Simulation summary

* O3 adsorbed on chlorinated rutile TiO2(110) with 2.6 terminal and 2.6 bridging Cl per nm², coverage 0.87 per nm², intact: r²SCAN+rVV10 (remark: not checked against measurements; depends on the slab's thickness) adsorption energy E_ads (negative = exothermic) -0.91 eV
* NH3 adsorbed on Ru(0001) with an O precoverage of 5.9 nm⁻², 1.02 nm² cell: optB88-vdW//rev-vdW-DF2 (remark: the same calculation in rev-vdW-DF2 missed its lab check on clean surfaces) E_ads (negative if bound) -1.56 eV, adsorption energy relative to that on the clean surface (positive = destabilized) -0.39 eV
* SiH2I2 on the silicon-terminated PtSi(011) surface, Miller index referred to axes b < a < c: optB88-vdW//rev-vdW-DF2 (remark: the same calculation in rev-vdW-DF2 missed its lab check) E_ads (negative if bound) -0.67 eV, formation energy relative to HI(g), SiH4(g) and H2(g) -2.03 eV
* pyridine adsorbed on bare α-quartz SiO2(0001), closed by siloxane bridges, coverage 0.70 per nm², intact: RPA+rSE@PBEsol//r²SCAN+rVV10 (remark: not checked against measurements) adsorption energy E_ads (negative = exothermic) -0.33 eV
* HF on clean NiSi(010) (Pnma setting, b the shortest axis), coverage 0.89 per nm², intact: r²SCAN+rVV10 (remark: not checked against measurements; the thin slab distorts; the surface is metastable, as it has a lower form; at best metastable, as a reacted form is lower in r2SCAN+rVV10) adsorption energy E_ads (negative = exothermic) -0.36 eV
* H2O on the 2×1 Si(100) surface, each dimer half NH2- and half H-terminated, with the NH2 ends all on one side of the row, coverage 0.85 per nm², intact: RPA+rSE@PBEsol//r²SCAN+rVV10 (remark: not checked against measurements) adsorption energy E_ads (negative = exothermic) -0.55 eV
* WCl5 adsorbed on bare monoclinic ZrO2(-111), coverage 0.75 per nm², intact: r²SCAN+rVV10 (remark: not checked against measurements; at best metastable, as a reacted form is lower in r2SCAN+rVV10) adsorption energy E_ads (negative = exothermic) -3.68 eV
* H2O2 on an otherwise clean Ir(111) surface, coverage 0.98 per nm², intact: RPBE (remark: the same calculation in r2SCAN+rVV10 missed its lab check; at best metastable, as a reacted form is lower in r2SCAN+rVV10) adsorption energy E_ads (negative = exothermic) -0.11 eV
* AlMe2Cl adsorbed on bare 4H-SiC(11-20), coverage 0.93 per nm², intact: RPA+rSE@PBEsol//r²SCAN+rVV10 (remark: not checked against measurements; counts from the monomer, though the vapour can be largely dimers) adsorption energy E_ads (negative = exothermic) -3.20 eV
* HNEt2 adsorbed on β-Si3N4(0001) with 6.0 NH2 and 6.0 NH per nm², coverage 0.67 per nm², intact: r²SCAN+rVV10 (remark: not checked against measurements) adsorption energy E_ads (negative = exothermic) -0.49 eV
* adsorbed SiClI3 on Si-terminated NbSi2(10-12): r²SCAN+rVV10//rev-vdW-DF2 (remark: the same calculation in rev-vdW-DF2 missed its lab check) E_ads (negative if bound) -0.80 eV, reaction energy of formation from gaseous HCl, SiH4, HI and H2 -3.66 eV
* H2 adsorbed on Ge(100)-(2×1), with one H on each dimer atom, coverage 0.78 per nm², intact: RPBE-D3//r²SCAN+rVV10 (remark: not checked against measurements) adsorption energy E_ads (negative = exothermic) -0.07 eV
* SiCl4-adsorbed hydroxylated α-Al2O3 (0001) surface, 15.3 bridging OH groups/nm², coverage 0.73 per nm², intact: RPA+rSE@PBEsol//r²SCAN+rVV10 (remark: not checked against measurements) adsorption energy E_ads (negative = exothermic) -0.41 eV
* acetic acid adsorbed on bare hexagonal La2O3(0001), coverage 0.83 per nm², intact: HSE06-D3//r²SCAN+rVV10 (remark: at best metastable, as a reacted form is lower in r2SCAN+rVV10) adsorption energy E_ads (negative = exothermic) -1.15 eV
* SiH3Cl adsorbed on Si-terminated t-MoSi2(112): r²SCAN+rVV10//rev-vdW-DF2 (remark: the same calculation in rev-vdW-DF2 missed its lab check) E_ads (negative if bound) -0.35 eV, formation energy relative to SiH4(g), HCl(g) and H2(g) -1.14 eV
* EtOH adsorbed on fluorinated bixbyite Y2O3(111), with 3.1 bridging F per nm², coverage 0.52 per nm², intact: rev-vdW-DF2//r²SCAN+rVV10 (remark: not checked against measurements) adsorption energy E_ads (negative = exothermic) -1.17 eV